Calculated properties

We ran vdW-DF-cx on Ag2Ca4CoCuN2 [I4/mmm] and found that its net magnetic moment μ is 0.1 μB per atom.

We ran DFT-HSE06 on MnHfBr6 [R-3] and found that its net magnetic moment μ is 0.6 μB per atom.

When CuF6LiSr [P312] (under uniaxial strain of +0.75% in the [1-100] direction) is calculated with DFT-HSE06, the net magnetic moment μ is 0.2 μB per atom.

We ran DFT (LDA) on AuV [P4/nmm] and found that its net magnetic moment μ is 0.0 μB per atom.

We ran DFT (LDA) on C4Cr2MoSi [P3m1] (fixed Ti2SiMoC4 cell) and found that its net magnetic moment μ is 0.5 μB per atom.

When AgCuO10Te4 [P-1] is calculated with HLE16, the net magnetic moment μ is 0.0 μB per atom.

We ran DFT-HSE06 on AgCo3NbNi [R3m] ((0001) plane strained biaxially by +1.5%) (remark: doubtful: the cells may be in different spin or electronic states, so their differences needn't come from the stated change) and found that its net magnetic moment μ is 0.8 μB per atom.

We ran HISS on Al2Co3V [P4/mmm] (under uniaxial strain of +1.2% in the [001] direction) and found that its net magnetic moment μ is 0.6 μB per atom.